| formula | space group | method | rms displacement of O along the a axis at 298 K [angstrom] | square root of the b-axis mean-square displacement of O at 298 K [angstrom] | √⟨u_c²⟩ of O at 298 K [angstrom] |
|---|---|---|---|---|---|
| O3SrV | P21/m, monoclinic | r2SCAN+U | 0.103 | 0.083 | 0.104 |